Q: What does r²SCAN+rVV10 give for the reaction O-[C5H15N2Si]* + HfCl4 → O-HfCl3* + [C5H15N2Si]Cl at a full inhibitor layer of tris(dimethylamino)(methyl)silane (bound by SiMe(NMe2)3 + H* → SiC5H15N2* + C2H7N; 1.4 per nm²) on amorphous SiO2 with 4.1 OH per nm² (1.45 nm² cell) (remark: an unconfirmed saddle; one patch of a glass that a learned potential made; other bonds change too; the slab has a lower form)?
A: The Bader charge on the reacting O atom in the transition state is -1.62 e, the Bader charge on the reacting Si atom in the transition state is 3.08 e, the Bader charge on the reacting Hf atom in the transition state is 2.55 e and the Bader charge on the reacting Cl atom in the transition state is -0.72 e.